Ta2MoB4 (Immm, orthorhombic) by SevenNet-l3i5 (machine-learned potential) -> min. optical phonon freq. at Γ (imag. as negative) 78.50 cm^-1
WRu4Al3 (I4/mmm, tetragonal), -1.5% uniaxial strain along [100] by DFT-r2SCAN -> min. optical phonon freq. at Γ (imag. as negative) 140.4 cm^-1
SrZnAsI (R-3m) by r2SCAN+D3(BJ) -> min. optical phonon freq. at Γ (imag. as negative) 27.94 cm^-1
Zr4NiPd (P4/mmm, tetragonal) by DFT-PBEsol -> min. optical phonon freq. at Γ (imag. as negative) 71.70 cm^-1
GdSnAl3 (I4mm), on the lattice of GdGaAl3 by DFT-HSE06 -> min. optical phonon freq. at Γ (imag. as negative) 62.47 cm^-1
NaBVO4 (I-4, tetragonal) by DFT-HSE06 -> min. optical phonon freq. at Γ (imag. as negative) 131.3 cm^-1
Sc2OS2 (Cmc21, orthorhombic) by r2SCAN+D3(BJ) -> min. optical phonon freq. at Γ (imag. as negative) 135.1 cm^-1
NbWMo2Se8 (Pmm2, orthorhombic) by rVV10 -> min. optical phonon freq. at Γ (imag. as negative) 22.12 cm^-1
Ti6PtPd (Pm-3, cubic) by EAM (force field) -> min. optical phonon freq. at Γ (imag. as negative) 76.14 cm^-1
Sc2TiS4 (Cmmm, orthorhombic) by DFT-PBEsol -> min. optical phonon freq. at Γ (imag. as negative) 117.7 cm^-1, dimensionless electron–phonon coupling λ_el-ph 0.479, average distance an electron travels between collisions at room temperature 3.421 nm
Zn2Cl3Br (Pmm2, orthorhombic) by rVV10 -> min. optical phonon freq. at Γ (imag. as negative) 37.04 cm^-1
CsRbH2S2 (Pm, monoclinic), +1.5% biaxial strain in the (100) plane by DFT-PBEsol -> min. optical phonon freq. at Γ (imag. as negative) 24.65 cm^-1
CsNdO2 (R-3m, rhombohedral), at 8 GPa by SevenNet-0+D3(BJ) (machine-learned potential) -> min. optical phonon freq. at Γ (imag. as negative) 66.64 cm^-1
Mg4LaAg (P4/mmm), on the lattice of Mg4ScAg by DFT-HSE06 -> min. optical phonon freq. at Γ (imag. as negative) 76.09 cm^-1
LaNiPdAs2 (I-4m2, tetragonal) by HISS -> min. optical phonon freq. at Γ (imag. as negative) 52.93 cm^-1
TiGe (P213, cubic) by DFT-r2SCAN -> min. optical phonon freq. at Γ (imag. as negative) 54.19 cm^-1
YAuSn (P63mc, hexagonal) by DFT-r2SCAN -> min. optical phonon freq. at Γ (imag. as negative) 63.08 cm^-1
Ca3GaO (Pm-3m), +1.6% biaxial strain in the (001) plane, other dimensions held by HSEsol (remark: doubtful) -> min. optical phonon freq. at Γ (imag. as negative) 105.7 cm^-1
cuprite (Cu2O), -1.5% uniaxial strain along [110] by DFT-r2SCAN -> min. optical phonon freq. at Γ (imag. as negative) 70.20 cm^-1
CuIn (P63/mmc, hexagonal), -3% uniaxial strain along [1-100] by MACE-MPA-0 (machine-learned potential) -> min. optical phonon freq. at Γ (imag. as negative) 94.42 cm^-1
TiMo2 (Cmmm, orthorhombic) by DFT-PBEsol -> min. optical phonon freq. at Γ (imag. as negative) 136.6 cm^-1
In5P2As3 (Imm2, orthorhombic) by GFN1-xTB (tight binding) -> min. optical phonon freq. at Γ (imag. as negative) 21.79 cm^-1
InAlSe2 (C2/c, monoclinic) by PET-MAD-S 1.6 (machine-learned potential) -> min. optical phonon freq. at Γ (imag. as negative) 19.57 cm^-1
KAuSe2 (P4/mbm), -1% biaxial strain in the (100) plane by DFT-PBEsol -> min. optical phonon freq. at Γ (imag. as negative) 21.02 cm^-1